Ca$_2$Pt$_4$Al$_3$ (space group Cmce, no. 64)
functional: r²SCAN
elastic modulus c$_{44}$: 48.3 GPa
elastic modulus c$_{55}$: 67.7 GPa
elastic modulus c$_{66}$: 24.2 GPa

Ba2CeMoO6 (space group I4/m)
functional: HSE06
calculated E$_g$^dir: 1.31 eV

VCoRhZn (space group F-43m)
functional: r²SCAN
ħω_p (intraband, unscreened): 2.10 eV
position of the lowest plasmon resonance: 15.38 eV
solar absorptance of an opaque sample: 40 %
T$_{lum}$ (film thickness 10 nm): 10 %
average interband ε₂ between 800 and 2500 nm: 37

SrCaMgSbP (space group Cmc2$_1$, no. 36)
functional: r2SCAN+rVV10
K/G: 1.67
longitudinal sound velocity v$_L$: 4.75 km/s
transverse acoustic velocity: 2.74 km/s
average sound velocity: 3.04 km/s
T$_D$: 297 K
theoretical minimum κ$_L$: 0.61 W m⁻¹ K⁻¹